Simulation summary

When loss of Cl⁺ from gas-phase MgClI⁺ leaving neutral MgI is calculated with ωB97M-V//ωB97X-D3(BJ) (remark: not checked against measurements), the dissociation energy at 0 K is 8.13 eV.
When the CH3O-covered Si-terminated HfSi(210) surface (cell axes b < c < a) (1.07 nm² cell) is calculated with rev-vdW-DF2, the work function (5.6 per nm²) is 3.57 eV, the mean Bader charge per adsorbate (5.6 per nm²) is -0.58 e, the work function (7.5 per nm²) is 3.44 eV and the mean Bader charge per adsorbate (7.5 per nm²) is -0.58 e.
When the perovskite polymorph of PbTiO3 (stress-free, space group P4mm, pseudocubic axes a ≤ b ≤ c) is calculated with LDA (remark: not checked against measurements; functionals give different forms of the perovskite cell; the cell is polar, so this may be a frozen ferroelectric's response), the ionic polarization from formal charges is 51.2 μC/cm².
When the W_Si defect in NiSi (nickel monosilicide) (space group Pnma, No. 62) is calculated with r2SCAN (remark: not checked against measurements), the formation energy relative to that of W's most stable site (extreme Ni-rich limit, where a native defect costs no energy) is 0.00 eV, the formation energy relative to that of W's most stable site (extreme Si-rich limit, where a native defect costs no energy) is 4.19 eV and the formation energy relative to that of W's most stable site (chemical potentials midway between their two extremes) is 2.09 eV.
We ran ωB97M-V//r2SCAN+rVV10 on the reaction O-[C4H12NSi]* + Hf(OtBu)4 → O-Hf(OtBu)3* + [C4H12NSi]OtBu (Hf(OtBu)4 = tetrakis(tert-butoxo)hafnium) at a full inhibitor layer of bis(dimethylamino)dimethylsilane (bound by SiMe2(NMe2)2 + H* → SiC4H12N* + C2H7N; 1.7 per nm²) on amorphous HfO2 surface with an OH density of 6.7 nm⁻² (1.19 nm² cell) (remark: not checked against measurements; from a constrained structure, not a true saddle; one patch of a glass that a learned potential made) and found that its transition-state energy (relative to the separated reactants) is 0.87 eV.
When Si-terminated fluorite NiSi2(111) joined to a like-terminated fluorite NiSi2(111) slab through 8 × 10¹⁴ atoms cm⁻² of nitrogen (listed from the bottom up, close-packed rows parallel, the two leads twinned) is calculated with r2SCAN (remark: an idealized interface; a lower structure may exist), the net Bader charge per area of the N is -18.9 e/nm².
When the reaction Li* + F* + SiI4(g) → Li vacancy + LiI(g) + SiFI3(g) at a top Li atom (originally bonded to 5 F) on (100) surface of LiF (1.18 nm² cell) is calculated with rev-vdW-DF2//r2SCAN+rVV10 (remark: r2SCAN+rVV10 missed its lab check on which materials etch), the overall reaction energy per atom removed is 2.93 eV.
When the Si_i defect in Ta (elemental tantalum) (space group P42/mnm, No. 136) is calculated with PBEsol on r2SCAN geometries (remark: not checked against measurements), the solution energy (against bulk Si) is 1.01 eV.
When an ordered monolayer of the carboxylic acid C11H5F17O2 (R-COOH → RCOO* + ½ H2, R = 1H,1H,2H,2H-perfluorodecyl) on pristine (0001) facet of Ru is calculated with optB88-vdW on rev-vdW-DF2 geometries (remark: this kind of calculation missed its lab check), the packing density with the lowest energy per molecule (out of 2.27, 2.65 and 3.17) is 3.17 molecules/nm².
When an O atom (bonded to 2 In, 1 Ga and 1 Zn; 2.60 Å from the defect) at an O vacancy (charge +2; the missing O was bonded to 1 In, 1 Ga and 1 Zn; nearest metals Ga at 2.1 Å, Zn at 2.1 Å, In at 2.3 Å, In at 3.7 Å and In at 3.8 Å) in amorphous indium gallium zinc oxide with an atomic ratio of In:Ga:Zn = 2:1:1 is calculated with HSE06 on r2SCAN geometries (remark: such values missed their lab check; a learned potential made the glass), the quadrupole coupling C_Q of ¹⁷O is 3.82 MHz.
When an extra Rb atom in hydrogenated amorphous silicon carbonitride (SiCN:H) with 39% H (charge +1, Fermi level at mid-gap, mean over cells' lowest sites) is calculated with r2SCAN+rVV10 on r2SCAN geometries (remark: not checked against measurements; the glass is a bond-switching model; the glass settled further in some cells), the solution energy (against bulk Rb) is -1.00 eV and the solution energy (against a free Rb atom) is -1.82 eV.
When an O atom (of a hydroxyl; neighbours Ga at 1.88 Å (which has 4 O), Ga at 1.96 Å (4 O); H at 0.991 Å; 0.99 Å from the defect) at interstitial H (charge +1; as a hydroxyl; nearest metals Ga at 2.4 Å, Ga at 2.4 Å, In at 2.9 Å, In at 3.1 Å and Ga at 3.1 Å) in amorphous indium gallium zinc oxide with an atomic ratio of In:Ga:Zn = 2:2:1 is calculated with HSE06 ΔSCF on r2SCAN geometries (remark: a learned potential made the glass; without the cell's charged background, about 0.2 eV higher per unit of positive charge), the core-level O 1s binding-energy shift (relative to its element's mean in the defect-free film) is 1.70 eV.
We ran PBE0-D3(BJ) on the gas-phase reaction VCp2 + H2O → VCp(OH) + CpH (remark: not checked against measurements) and found that its reaction enthalpy at 298 K is 119.1 kJ/mol and its reaction entropy at 298 K and 1 bar is 43 J/(mol K).
We ran rev-vdW-DF2 on SiH3(NiPr2) over Mo(110) half covered by a (2×1) O adlayer in threefold hollows (coverage 0.89 per nm², reacted: split into SiC6H16N (on O) and H (on Mo), 1 Si-H bond opened) (remark: not checked against measurements; other products may be lower) and found that its reactive adsorption energy from the gas (negative if exothermic) is -1.91 eV.
When the gas-phase reaction CoCp(CO) + HOSiH2OSiH2OH → CoH(OSiH2OSiH2OH)Cp(CO) (second reactant: a molecular model of a pair of neighbouring silanols; surface modeled: silica) is calculated with ωB97M-V//ωB97X-D3(BJ) (remark: not checked against measurements; a proton relay through the neighboring OH wasn't searched, and can be far lower), the activation enthalpy at 298 K (from separated reactants, triplet path) is 105.4 kJ/mol.
When ZrO2, tetragonal, S.G. P42/nmc, cation sites 6.25% Y and 6.25% Nb (clamped to the polar phase's (001) plane at 0% biaxial strain, in its own lowest orientation, one quasi-random Zr28Y2Nb2O64 cell) is calculated with r2SCAN+rVV10 (remark: this method missed its lab check), the energy relative to the polar Pca21 film is 16.2 meV per formula unit.